According to GGA-PBEsol, TiSiAs [#129] has a density of 5.44 g/cm³, an energy above competing phases of -23 meV/atom and a states at Fermi level of 0.37 per eV per atom. According to r2SCAN+rVV10, K2LiCoH6 [Fm-3m] has a density of 2.28 g/cm³, an energy above competing phases of 76 meV/atom and a cohesive energy of 2.56 eV/atom. In the lab, BaGe2 (I41/amd) shows a density of 5.6 g/cm³ (alpha-ThSi2 type, high-pressure phase, measured density). According to r²SCAN, ThSi2-type barium digermanide has a density of 5.55 g/cm³, an energy above competing phases of 49 meV/atom, a cohesive energy of 3.85 eV/atom and a states at Fermi level of 0.37 per eV per atom. At the r2SCAN+U level, NiAgCs2O4 [#38] shows a density of 4.44 g/cm³ and an energy above competing phases of 21 meV/atom. At the r²SCAN level, CdAg2SiTeS3 [#8] shows a density of 4.98 g/cm³, an energy above competing phases of 72 meV/atom and a cohesive energy of 3.28 eV/atom. At the r2SCAN+rVV10 level, Ga3GeSbAs2 [Pmn21] shows a density of 5.44 g/cm³, an energy above competing phases of 27 meV/atom and a cohesive energy of 3.44 eV/atom. According to r²SCAN, Y3CaO2N2 [#156] has a density of 4.22 g/cm³, an energy above competing phases of 275 meV/atom, a cohesive energy of 6.05 eV/atom and a states at Fermi level of 0.12 per eV per atom. According to r²SCAN, Pt2B [P63/mmc] has a density of 17.36 g/cm³, an energy above competing phases of 91 meV/atom, a cohesive energy of 6.04 eV/atom and a states at Fermi level of 0.60 per eV per atom.